Computed values

crystal; system; theory; remark; axial hyperfine parameter b for ¹⁸³W (with A∥ = a + 2b) [MHz]
m-HfO₂; defect pair of substitutional W on the Hf site and substitutional Sr on the Hf site, charge -2, spin 1, about C1 symmetry, nucleus: W with 7 O at 1.95 to 2.24 Å, part of the defect and with the most spin; PBEsol on HSE06 geometries; "transition-metal guests' couplings missed their lab check; the orbital term is left out, and may be large; the isotropic part lacks core polarization"; 9.88